SrCaN (P2/c), 2/2 SL by r²SCAN => density of states within about 0.4 eV of the Fermi energy 0.278 states/eV per atom
HfZrSO (P3m1), 1/1 SL by PBEsol => atomic volume 14.3 Å3/atom